{"compound": "CoNiZn2", "space_group": "P4/mmm", "method": "OFR2", "calculated E_gap [eV]": 0.0}
{"compound": "ordered W0.5Mo0.5S0.5Se1.5", "space_group": "Pmn2_1", "method": "r²SCAN", "calculated E_gap [eV]": 1.0}
{"compound": "Sr3SSe2", "space_group": "P-3m1", "system": "+1% uniaxial strain along [1-100]", "method": "optB86b-vdW", "calculated E_gap [eV]": 2.2}
{"compound": "tantalum tetrafluoride (TaF4)", "space_group": "I4/mmm", "system": "-3% biaxial strain in the (001) plane, other dimensions held", "method": "DFT-LDA", "calculated E_gap [eV]": 0.0}
{"compound": "HfAu5Al", "space_group": "P4/mmm", "system": "on the lattice of HfPt5Al", "method": "DFT-LDA", "calculated E_gap [eV]": 0.0}
{"compound": "MgSn2", "space_group": "C2/m", "system": "on the lattice of InSn2", "method": "HISS", "calculated E_gap [eV]": 0.0}
{"compound": "ZrPtS3Se", "space_group": "Cm", "method": "rev-vdW-DF2", "calculated E_gap [eV]": 0.1}
{"compound": "K2Li2PtO4", "space_group": "C2/m", "system": "-0.5% uniaxial strain along [001]", "method": "r²SCAN", "calculated E_gap [eV]": 1.6}